First-principles data

When Cs$_{6}$FeMo$_{2}$O$_{10}$ (P1, #1) is calculated with DFT-r2SCAN, the maximum local moment m$_{max}$ is 2.90 Bohr magnetons, the saturation magnetisation μ_0M_s is 0.00 T and the FM stabilisation energy against the most favourable competing order is -282 meV per magnetic atom.
When T′-La$_{2}$CuO$_{4}$ (I4/mmm, #139) is calculated with DFT-r2SCAN, the maximum local moment m$_{max}$ is 0.48 Bohr magnetons, the saturation magnetisation μ_0M_s is 0.00 T and the FM stabilisation energy against the most favourable competing order is -41 meV per magnetic atom. In the lab, La2CuO4 (Cmce) shows an ordered moment of 0.5 μB (for Cu, neutron diffraction).
We ran DFT-r2SCAN on TiIrSn (F-43m) and found that its maximum local moment m$_{max}$ is 0.60 Bohr magnetons, its saturation magnetisation μ_0M_s is 0.19 T, its absolute spin polarisation at the Fermi level is 71 % and its FM stabilisation energy against the most favourable competing order is 30 meV per magnetic atom.
We ran DFT-r2SCAN on La2NiWO6 (P21/c) and found that its maximum local moment m$_{max}$ is 1.55 Bohr magnetons, its saturation magnetisation μ_0M_s is 0.00 T and its FM stabilisation energy against the most favourable competing order is -89 meV per magnetic atom.